Compound & Space group & Functional & Remark & Result \\
\hline
Y$_{2}$Pd$_{3}$PtIn$_{2}$ & P3m1, No. 156 & r²SCAN & - & electrons per atom (filled shells, In 5s) 1.2; band centre from the Fermi level (filled shells, In 5s) -6.07 eV; electrons per atom (filled shells, In 5p) 2.1; band centre from the Fermi level (filled shells, In 5p) -2.94 eV \\
CH$_{6}$LiN$_{5}$O$_{5}$ & P2$_{1}$/c, No. 14 & r²SCAN + SOC & - & r2SCAN gap with the coupling 3.57 eV \\
Ca$_{2}$AuZn$_{3}$ & Fmmm, No. 69 & r²SCAN & - & volume 21.7 Å³/atom \\
La$_{6}$NiCl$_{11}$ & C2/m, No. 12 & r²SCAN+rVV10 & - & energy of formation -2.40 eV/atom \\
MnIr$_{3}$ & P6$_{3}$/mmc, No. 194 & r²SCAN & metallic, and in good metals electrons carry most of the heat & bulk over shear modulus 2.13; longitudinal sound speed 4.92 km/s; transverse sound speed 2.64 km/s; mean sound speed 2.95 km/s; Debye temperature 365 K; minimum lattice thermal conductivity 0.98 W/(m K) \\
Sc$_{6}$Ni$_{2}$N & P2$_{1}$/c, No. 14 & r²SCAN & - & net moment 0.00 μB/atom \\
LaIrIn & Pnma, No. 62 & r²SCAN & - & mean Bader basin volume (La) 21.5 Å³; mean Bader basin volume (Ir) 27.5 Å³; mean Bader basin volume (In) 20.5 Å³ \\
HgMn2SnCl8 & P2/m & HSE & - & sizes of the largest moments within atomic spheres (Mn) 4.51 μB \\
Sr3CoTaO7 & Aea2 & r²SCAN+U & - & electron mass (along a) 0.37 m_e; electron mass (along b) 0.39 m_e \\
Ca$_{4}$SiP & I4$_{1}$/amd, No. 141 & r²SCAN & - & colour CIELAB (L*) 59; colour CIELAB (a*) -1; colour CIELAB (b*) -7; colour CIELAB (C*) 7 \\
ordered Mg$_{0.25}$Zn$_{1.75}$Ga$_{3}$ & R$\bar{3}$, No. 148 & r²SCAN & - & unscreened plasma energy of free electrons 6.13 eV; least unscreened plasma energy over polarisations 6.00 eV; lowest plasmon 13.35 eV; plasmonic quality −ε1/ε2 at 633 nm 1.4; sunlight absorbed by an opaque piece 15 %; daylight through a 10 nm film 10 % \\
PdAu6In & P-6m2 & r²SCAN & - & resistivity times mean free path along worst axis 11.7 ×10⁻¹⁶ Ω m² \\